Simulation summary

At the GFN1-xTB (tight binding) level, Ga3AlNAs3 (R3m) shows an atomic volume of 20.6 Å³ per atom. According to WC, ZnAl2GeO6 (P4/mmm, tetragonal) (remark: doubtful: it includes the strain energy of another functional's geometry) has an enthalpy of formation of -0.97 eV per atom. According to GGA-PBEsol, K2SnSeTe (P21/m, monoclinic) has an enthalpy of formation of -0.82 eV per atom. At the MACE-MPA-0 (machine-learned potential) level, Ba3GeO5 (P-43m, cubic) (remark: without LO-TO splitting) shows a top zone-centre optical mode of 688 cm-1.